crystal & symmetry & case & functional & remark & volume per atom [Å³/atom] \\
\hline
Pb$_{2}$SnTiO$_{6}$ & P4mm, #99 & -2% biaxial strain in the (001) plane & MACE-MPA-0 (machine-learned potential) & doubtful: it relaxed to a cell whose proportions differ from the given one's by over 8% & 15.0 \\